First-principles data

r²SCAN+rVV10 run on Si30B8O72 model of borosilicate glass with four B for every 15 Si, reaction B-O + H2O → B-OH + H-O of one molecule with one B-O bond, at one 1.37 Å bond picked for a low transition state, with the attacked B bonded to 3 O, and the leaving O to 1 B and 1 Si at an angle of 124° to the bond, in the product (remark: the glass is a bond-switching model) finished: distance from the attacked B to the leaving O = 3.11 Å, distance from the attacked B to the molecule's O = 1.38 Å, distance from the molecule's O to the transferred H = 1.77 Å, distance from the leaving O to the transferred H = 0.98 Å